Calculated properties

La3Ni8Si6 in Fmmm by DFT (PBE) → formation energy -0.68 eV/atom
Nb3CN in R3m by PET-OMAD-S (machine-learned potential) → formation energy -0.83 eV/atom
Co4GePb in P-6m2 by DFT-LDA (remark: doubtful: it includes the strain energy of another functional's geometry) → formation energy 0.28 eV/atom
ordered Ga0.8Al0.2As in I-4m2 by MACE-MPA-0+D3(BJ) (machine-learned potential) → formation energy -0.34 eV/atom
Al4P2NSb in Pmm2 by PET-OMAD-S (machine-learned potential) → formation energy -0.50 eV/atom
TiSnSi2O8 in Pmmn by DFT (PBE) → formation energy -2.37 eV/atom
Fe2PtPd in P4/mmm by MACE-MPA-0 (machine-learned potential) → formation energy -0.15 eV/atom
Hf2Zr3NbN6 in P3m1 by DFT (PBE) (remark: doubtful: it includes the strain energy of another functional's geometry) → formation energy -1.58 eV/atom
B3P2As in P3m1 by DFT (PBEsol) → formation energy -0.28 eV/atom
MgZnF4 in I41/a by DFT (PBE) → formation energy -2.84 eV/atom
TiP in P6_3/mmc by DFT-LDA (remark: doubtful) → formation energy -1.19 eV/atom [observed: formation enthalpy -282.8 kJ/mol, or -1.466 eV/atom (298 K)]
CoNi2Al2 in Imm2 by MACE-MPA-0 (machine-learned potential) → formation energy -0.28 eV/atom
NbWMoSi6 in Fmm2 by PET-MAD-S 1.6 (machine-learned potential) → formation energy -0.40 eV/atom
SbNbF8 in C2/m by PET-MAD-S 1.6 (machine-learned potential) (remark: doubtful: it includes the strain energy of another functional's geometry) → formation energy -2.78 eV/atom
Hf3Cu in Pm-3m by PET-OMat-S (machine-learned potential) → formation energy 0.09 eV/atom
AgAuCu2In8 in P422 by r2SCAN meta-GGA (remark: doubtful: it includes the strain energy of another functional's geometry) → formation energy -0.07 eV/atom